| Formula | Case | Method | Remark | Result |
|---|---|---|---|---|
| *SiI₂N(C(CH₃)(NCH₃))(CH₃) → *SiIN(C(CH₃)(NCH₃))(CH₃) + *I on CoSi(100) (Co/Si-term.) | - | optB88-vdW//rev-vdW-DF2 | the same calculation in rev-vdW-DF2 missed its lab check; the saddle has no imaginary mode on a rigid slab | E_a from the adsorbed reactant 0.00 eV |
| sublimation 1/2 In2(C2H7N2)2(Me)4(s) → InC4H13N2(g) (C2H7N2 has SMILES CN(C)[NH-]) | hypothetical molecular crystal built by substitution in the Ga analogue's structure, P-1, 1 f.u. in the primitive cell | rev-vdW-DF2 | this method missed its lab check on differences between like compounds; the real compound may be bridged, and far less volatile; this functional's sublimation energies depend on the pseudopotentials | electronic sublimation energy (no vibrational corrections) 143.8 kJ mol⁻¹; ΔH_sub(298 K) 136.0 kJ mol⁻¹ |